Computed values

NbHf₂AlO₈ in I4̄m2, #119, -2.4% biaxial strain in the (001) plane, other dimensions held | DFT (r2SCAN) | median optical transition energy 8.991 eV | strain energy E_s 23.15 meV atom⁻¹ | average of the two in-plane principal stresses (tension taken as positive) -13.07 GPa